DFT results

1. amorphous InGaZnO4, one Kr atom, at one cell's lowest site, centred 1.2 Å from the nearest atom of the undisturbed glass, closest contact Kr to O 2.70 Å: rev-vdW-DF2 on r2SCAN+rVV10 geometries (remark: not checked against measurements; a learned potential made the glass; bonds of the glass change) solution energy (relative to the free gas, negative if bound) 2.15 eV
2. bare CoSi2(111) slab whose topmost trilayer is Si–Co–Si, surface Co atom (bonded to 7 Si, and to Br of the adsorbate; 0.5 Å below the adsorbate-free surface's top heavy atom; one of 2 alike) beside reacted SiBr4 (split into Br2Si (on Co and Si) and 2 × Br (on Co and Si)), 0.91 nm⁻² coverage: r2SCAN+rVV10 (remark: other products may be lower) minimum Co–Si bond length 2.27 Å, distance from Co to its farthest bonded Si neighbor 2.36 Å, r(Co_surf–Br_ads) 2.51 Å
3. hydroxylated bixbyite Y2O3(111) surface with 3.1 bridging OH groups per nm², O atom (in CHO2; bonded to C, and to Y of the surface) of reacted HCOOH (split into CHO2 (on Y) and H (on O)), 0.52 nm⁻² coverage: PBEsol ΔSCF on r2SCAN+rVV10 geometries (remark: not checked against measurements; other products may be lower) O 1s XPS chemical shift referenced to the O atom bonded to C in the free HCOOH molecule -2.64 eV
4. α-aluminum(III) oxide, Ir at the Al position (Ir_Al), charge +1, spin 1/2, about C3 symmetry, nucleus: O with 3 Al at 1.88 to 2.07 Å and 1 Ir at 1.99 Å, 1.99 Å from the atom with the most spin, mean of 3 alike: DD-PBE0 on HSE06 geometries ¹⁷O Fermi contact term -2.88 MHz, anisotropic part b of the ¹⁷O hyperfine interaction (A∥ = a_iso + 2b) -5.83 MHz, ¹⁷O quadrupolar coupling constant C_Q -4.22 MHz, spin-up minus spin-down electron count in the atom's Voronoi cell 0.029 electrons
5. 3C-carborundum [F-43m], missing C atom paired with interstitial H (v_C–H_i), 3C, Q = 0 e, C2v geometry: PBEsol at r2SCAN's lattice mean separation of the defect's hydrogen atom from 2 neighbouring silicon atoms 1.642 Å
6. beta-Si3N4 [P63/m], B on Si's site next to a vacancy of N, on the N site with 3 Si neighbours at a mean 1.73 Å, net spin 0 μB at charge +2 and 1 μB at charge +1: DD-r2SCAN + one-dimensional multiphonon theory with HSE06 coupling (remark: one charge is never the lowest (negative U); such values missed their lab check badly, and real capture can be far faster) σ_p(T = 300 K) for direct multiphonon capture of a hole at a defect of charge +1 2.3e-20 cm²
7. entrance-channel complex of the gas-phase Pt(CH3)2(CO) + SiH2Cl2 → Pt(SiH2Cl)(CH3)2Cl(CO) oxidative addition, singlet state: ωB97M-V//ωB97X-D3(BJ) (remark: not checked against measurements) enthalpy change from the free reactants at 298 K -90.1 kJ mol⁻¹
8. V_O with added N near the a-La2O3/a-HfO2 interface, 0.5 Å from interface 1 on the amorphous HfO2 side: hybrid DFT (HSE06) (remark: one site in one model) integrated spin density in charge state +1 0.00 μ_B, shortest bond length of the N atom, to O, charge state +1 1.506 Å, IAO-based partial atomic charge on N at total charge +1 -0.52 e
9. MgO [Fm-3m], B on Mg's site next to Li on Mg's site, charge 0, Cs symmetry, atom: the defect's Li, with 6 O and 1 B as neighbours: DFT (r2SCAN) Einstein wavenumber ν̃_E in the stiffest direction with the remaining atoms held fixed 459 1/cm, Einstein-oscillator wavenumber ν̃_E for one atom vibrating along its second-stiffest axis in an otherwise rigid lattice 429 1/cm, ν̃_E (softest axis, all other atoms fixed) 337 1/cm
10. initially unpassivated rhodium (100) surface with chlorine adsorbed to an areal density of 10.5 atoms/nm², removal of one surface atom as RhCl3(g), 1.15 nm² surface cell: rev-vdW-DF2//r2SCAN+rVV10 (remark: not checked against measurements; an upper bound; its electronic state is in doubt; r2SCAN+rVV10's magnetism here may be an artefact) removal energy at the easiest site found, with any ligands taken from the surface 3.60 eV
11. HfO2 layer on the (001) surface of silicon, Hf atom (bonded to 7 O at 2.04 to 2.36 Å; 3.1 Å from the defect's centre; 3.0 Å into the amorphous HfO2 from the interface) at an O vacancy with added 2 H (charge 0; at the interface) in a stack: hybrid DFT (HSE06) (remark: one small model of the interface) IAO atomic charge of hafnium in the electronic ground state 1.53 e
12. beta-gallium sesquioxide [C2/m], Na at the Ga position (Na_Ga), on Ga bonded to 6 O at 2.00 Å on average, magnetization 0 μB per cell at charge 0 and 1 μB per cell at charge -1: DD-r2SCAN (remark: a lower electronic state was found; one vibration describes it poorly; from an extrapolated curve; such barriers missed their lab check, and real ones can be far lower) classical e⁻ capture barrier (CCD curve crossing, q_initial = 0) 0.09 eV, electron capture barrier from Marcus theory (initial charge state 0) 0.00 eV
13. gallium monoarsenide (GaAs), O at the As position paired with O at the As position (O_As–O_As), charge +2, C2v symmetry, local vibrational mode: the 5th highest of 6, shared by the defect's O and O: DFT (r2SCAN) angle between ⟨111⟩ and the displacement of the other of the two O atoms in the defect 7 °
14. amorphous In-Ga-Zn oxide (In:Ga:Zn = 3:2:1), Ga atom (neighbours O at 1.85, 1.89, 1.97 and 2.18 Å; H at 1.67 Å; nearest metal In at 3.05 Å; 1.67 Å from the defect) at an O vacancy holding one H (charge +1; as H on metal; the missing O was bonded to 1 In, 1 Ga and 1 Zn; nearest metals Ga at 1.7 Å, In at 2.0 Å, Zn at 3.2 Å, Ga at 3.2 Å and In at 3.7 Å): LAK ΔSCF on r2SCAN geometries (remark: not checked against measurements; a learned potential made the glass; includes a lasting rearrangement of the glass; without the cell's charged background, about 0.2 eV higher per unit of positive charge) Ga 2p core-level binding energy shift relative to the Ga average in the defect-free film 0.36 eV
15. an O vacancy with added F near the interface of amorphous HfO2 on amorphous SiO2, 2.7 Å into the amorphous HfO2 from interface 1: hybrid DFT (HSE06) (remark: one site in one model; includes a wider rearrangement of the stack; not checked against measurements) energy released on binding a free F atom, with the Fermi level at the conduction-band minimum of amorphous HfO2 6.94 eV
16. SiH3SiH2 adsorbed on Mo(110) precovered with 2.3 (Cp) per nm², 1.75 nm² cell: rev-vdW-DF2 (remark: this method missed its lab check on clean surfaces; an adsorbate has partly split; an adsorbed state may be short-lived; the clean surface's cell may differ in width) change in adsorbate binding energy from the clean surface (positive = weakened, negative = strengthened) -1.38 eV
17. zinc monoxide (ZnO), N at the O position paired with a missing Zn atom (N_O–v_Zn), charge -2, Cs symmetry, local vibrational mode: the 3rd highest of 3, in a phonon gap: DFT (r2SCAN) (remark: its lab check passed, but had no case like this) Δω_harm (¹⁴N → ¹⁵N at the defect N) -4.0 1/cm
18. m-hafnium(IV) oxide, S at the O position paired with Sr at the Hf position (S_O–Sr_Hf), charge +1, spin 1/2, on the O site with 3 Hf at a mean 2.08 Å, about C1 symmetry, nucleus: Hf with 7 O at 2.09 to 2.25 Å and 1 S at 2.57 Å, 2.57 Å from the atom with the most spin: hybrid DFT (HSE06) (remark: this charge is never the stable one; the isotropic part lacks core polarization) hafnium-177 hyperfine interaction tensor eigenvalue closest to zero -5.52 MHz, ¹⁷⁷Hf principal hyperfine coupling constant (middle by magnitude) -6.64 MHz, principal component of A(¹⁷⁷Hf) with the largest absolute value -6.88 MHz
19. nitrogen on the oxygen site near the interface of a-Al2O3 on a-InGa3Zn2O8, a-InGa3Zn2O8 side, 6.3 Å from interface 1, local coordination 1 Ga + 2 In + 1 Zn: TASK (remark: one site in one model; a metastable level in HSE06; the glass itself may hold the carrier; includes a wider rearrangement of the stack; not converged with the cell's size; an unsure charge correction; its depth differs with its charge; the same calculation in HSE06 missed its lab check) E(+3/+2) − E_V, with E_V of amorphous InGa3Zn2O8 1.76 eV
20. cubic nickel disilicide (NiSi2) [Fm-3m], fluorite, sheared on the (001) plane in the [100] direction, all other stresses relaxed to zero: DFT (r2SCAN) Si–Si distance for the most elongated Si–Si neighbor pair under 0% shear strain 2.692 Å, Si–Si distance for the most elongated Si–Si neighbor pair under 1.4% shear strain 2.708 Å, Si–Si distance for the most elongated Si–Si neighbor pair under 3.5% shear strain 2.729 Å, Si–Si distance for the most elongated Si–Si neighbor pair under 7% shear strain 2.750 Å, Si–Si distance for the most elongated Si–Si neighbor pair under 10.5% shear strain 2.773 Å, Si–Si distance for the most elongated Si–Si neighbor pair under 14% shear strain 2.817 Å
21. pristine W(110), Si atom (bonded to 4 Cl) of intact adsorbed SiCl4, 0.88 nm⁻² coverage: RPBE ΔSCF on r2SCAN+rVV10 geometries (remark: not checked against measurements; at best metastable, as a reacted form is lower) E_B(Si 2p3/2) + Φ(adsorbate-free surface) − E_B(Si 2p3/2 of Si bonded to 4 Cl in gas-phase SiCl4) -2.24 eV
22. α-cristobalite SiO2(101) surface with 4.9 single silanol groups per nm², O atom (in C10H10O3Y; bonded to 2 O) of the adsorbed product of the step O-Y(C5H5)2* + O3 → O-Y(C5H5)(C5H5O3)* (earlier: YCp3 binds at O-H and loses Cp as CpH), 0.61 nm⁻² coverage: r2SCAN on r2SCAN+rVV10 geometries (remark: the product may have lower forms; less sure, as electrons probably drifted into a level that the hole pulls down) Bader charge on O in the core-hole state, including the charge of the hole 0.01 e, gain in QTAIM electron population of the adsorbate due to the core hole (exaggerates the charge transfer) 0.08
23. cubic indium monoarsenide (InAs) [F-43m], under equibiaxial tensile strain in the (110) plane, relaxed along the normal: DFT (r2SCAN) stored elastic energy when biaxially strained by 12% 238.6 meV atom⁻¹, stored elastic energy when biaxially strained by 14% 309.9 meV atom⁻¹, stored elastic energy when biaxially strained by 16% 385.0 meV atom⁻¹, stored elastic energy when biaxially strained by 18% 462.3 meV atom⁻¹, stored elastic energy when biaxially strained by 20% 540.3 meV atom⁻¹, stored elastic energy when biaxially strained by 22% 617.7 meV atom⁻¹
24. aqueous Si–N bond cleavage in SiF3-NHSi(OH)3 (Si3N4 cluster model) by H2O with the assistance of H3PO4, 3 additional explicit water molecules, 1 M etchant, associative mechanism, second alternative to the lowest pathway found: ωB97M-V/SMD//B3LYP-D4 (remark: this method missed its lab check; ωB97M-V's Si-N barriers are far below those from measured etch rates) activation free energy at 25 °C (largest rise from the reactants or any earlier minimum) 68.8 kJ mol⁻¹